DFT results

* tetragonal InLaOSe2(100) (P4/nmm, #129), 4.1 Å slab: HSE06 computed band gap 2.71 eV
* rhombohedral Ta4Cr3C7 (tantalum chromium carbide) (R3, #146), F atom occupying a C lattice site (FC) (site 3 of 3), 14.3% F doping: HSE06 density of states within about 0.4 eV of the Fermi level 0.211 states/eV per atom, spin polarisation near the Fermi level 16.45 %, net spin moment of the cell 7.191 μB, largest spin moment on one atom 2.519 μB
* rhombohedral intermetallic Rh3Al4(0001) (R-3m, #166), 13.4 Å slab: HSE12+SOC work function 4.43 eV
* KNa2ScI6 (R3), neutral I vacancy (site 1 of 2), 30-atom cell: PBEsol computed widest gap near the Fermi level 2.722 eV, computed gap between filled and empty levels 0.000 eV
* cubic intermetallic V6CoPd (Pm-3, #200): LDA density of states within about 0.4 eV of the Fermi level 1.272 states/eV per atom
* tetragonal intermetallic AuAg3 (I4/mmm, #139), Hg atom occupying an Au lattice site (HgAu), 1/8 substitution: r2SCAN+SOC density of states within about 0.4 eV of the Fermi level 0.261 states/eV per atom
* monoclinic Al2As2In2PSb (Cm, #8): SevenNet-l3i5+D3(BJ) (machine-learned potential) volume 26.2 Å³/atom
* rhombohedral K2Na2HgAs2 (potassium sodium mercury arsenide) (R-3m, #166), (11-20) facet, 8.0 Å slab: HSE06 mean distance to the nearest neighbour 2.827 Å, distance between the film's outermost nuclei 6.116 Å, shortest distance between two atoms 2.471 Å
* SrCaNI (R-3m): PET-OMat-S+D3(BJ) (machine-learned potential) lowest optical phonon at the zone centre (negative if imaginary) 48.50 cm⁻¹
* orthorhombic Cd3Hg2S4Te (Imm2, #44): PBEsol lowest optical phonon at the zone centre (negative if imaginary) 17.76 cm⁻¹
* tetragonal intermetallic TiAu2 (I4/mmm, #139), Mo atom occupying an Au lattice site (MoAu), 1/18 substitution: r²SCAN lattice constant a 3.421 Å, lattice constant c 8.621 Å, mean distance from the doped site to its 10 nearest neighbours 2.788 Å, change in volume per atom -0.331 %
* trigonal TaMo2N3 (tantalum molybdenum nitride) (P-31m, #162), (10-10) facet, 4.3 Å slab: r²SCAN work function 3.93 eV
* La2SnO, (001) film, about 9 Å thick (on the ordered crystal's own axes), with Lu for the outermost La: HSE06 computed band gap 0.00 eV
* orthorhombic intermetallic Ru3PtNi2(100) (Pmma, #51), 7.4 Å slab: PBEsol density of states within about 0.2 eV of the Fermi level 1.704 states/eV per atom
* Mo2SSeTe2 (C2/m): HSE06+D3 mean spacing of the layers 6.746 Å
* Co2NiAgAl4 (Cmmm), neutral Ag-on-Al antisite, 32-atom cell, from the pure elements: TM (remark: doubtful: it includes the strain energy of another functional's geometry) formation energy 1.40 eV
* trigonal intermetallic NbPt3Ni8 (P3m1, #156), neutral B in an interstitial position (B_{i}), 36 atoms per supercell, pure elements as reference: PBEsol formation energy 0.34 eV
* UPt2Sn (P63/mmc), (11-20) surface, 10.3 Å film: PBEsol magnetic moment 0.42 μB/atom
* orthorhombic intermetallic AuAg14Zn (Amm2, #38), neutral Zn on the Ag site (ZnAg) (site 1 of 7), 32-atom supercell: LDA density of states within about 0.4 eV of the Fermi level 0.259 states/eV per atom
* tetragonal iron diindium tetraselenide(101) (I-42m, #121), 15.4 Å slab: LDA work function 4.96 eV
* monoclinic P8SiSn3Zn4 (C2, #5): PET-OMAD-S (machine-learned potential) volume 21.4 Å³/atom
* TiSnS3Se (Pm), sheet, 2 layers: HSE06+D3 computed smallest direct gap 1.158 eV
* cubic intermetallic MgTm(110) (Pm-3m, #221), 5.4 Å slab: LDA density of states within about 0.2 eV of the Fermi level 8.671 states/eV per atom, spin polarisation near the Fermi level -91.88 %, largest spin moment on one atom 1.160 μB
* V2MoMn (P4/mmm), neutral Mo vacancy, 32-atom cell, from the pure elements: PBEsol formation energy 2.95 eV